Computed values

1. V3W5 (space group Im-3m), biaxially strained by +1.5% in the (110) plane: N12 average DOS within approximately ±0.2 eV of the Fermi level 0.582 states/eV per atom, elastic strain energy 6.702 meV atom⁻¹, mean in-plane stress (negative in compression) 4.937 GPa